The V_O defect in monoclinic hafnium oxide (P21/c, #14) (on the O site with 3 Hf neighbours at a mean 2.08 Å, net spin 0 μB at charge +2 and 1 μB at charge +1) was studied in r2SCAN meta-GGA (remark: from an extrapolated curve; such barriers missed their lab check, and real ones can be far lower), where its height of the crossing point above the initial-state minimum in the configuration coordinate diagram, electron capture at q = +2 equals 0.07 eV.

the decomposition OH* → H* + O* on the Si-terminated RhSi(011) slab (MnP prototype, axes b < a < c) was studied in RPBE//rev-vdW-DF2 (remark: not checked against measurements), where its surface reaction energy ΔE, each adsorbate in its own cell equals 1.16 eV.

the gas-phase ion-pair formation e⁻ + MoCp2(OMe)2 → MoCp(OMe)2⁺ + Cp⁻ + e⁻ was studied in PBE0-D3(BJ)//ωB97X-D3(BJ) (remark: not checked against measurements), where its thermochemical threshold at 0 K equals 6.26 eV.

HNMe2 adsorbed on α-cristobalite SiO2(101) with 4.9 single silanols per nm² (coverage 0.61 per nm², intact) was studied in ωB97M-V//r2SCAN+rVV10 (remark: the same calculation in r2SCAN+rVV10 missed its lab check), where its adsorption energy, negative when adsorption is favourable equals -0.80 eV.

the gas-phase reaction AlEt3(NH3) → AlEt3 + NH3 was studied in PBE0-D3(BJ) (remark: this method missed its lab check), where its bond dissociation enthalpy, ΔH_298 equals 100.8 kJ/mol and its ΔS of reaction at T = 298 K and p = 1 bar equals 142 J/(mol K).

Within DFT-LDA, an antiparallel bilayer of HfSe2 on GaSe sliding from AbbA BaC to AbbA CbA stacking (sites lettered from the bottom, anions in capitals, strained to a common lattice) (remark: not checked against measurements) is found to have a lattice const. of 3.691 Å, a shift in the vacuum electrostatic potential step, Δ(V_above − V_below) of -57.9 mV, a switchable out-of-plane polarization P_2D (half the absolute change in dipole per area) of 0.256 pC/m, a sliding barrier (out of AbbA CbA stacking) of 29.32 meV per unit cell, a sliding barrier per area (out of AbbA CbA stacking) of 2.485 meV/Å² and a sliding barrier (out of AbbA BaC stacking) of 5.27 meV per unit cell.

the reaction Rh(EtCp)(chd)(g) + 26 H2O(g) → Rh(s) + 13 CO2(g) + 69/2 H2(g) (chd: 1,3-cyclohexadiene) was studied in CCSD(T) with measured sublimation enthalpies, where its change in enthalpy on reaction, ΔH, at 298 K equals 11.09 eV.

an isolated system of one neutral palladium atom and one neutral thallium atom (lowest electronic state found, classical scattering by the repulsive part of the potential, by centre-of-mass energy) was studied in scalar-relativistic ωB97M-V (remark: not checked against measurements), where its σm at 100 eV equals 5.74 Å², its σm at 300 eV equals 3.74 Å², its σm at 1000 eV equals 2.15 Å² and its σm at 3000 eV equals 1.21 Å².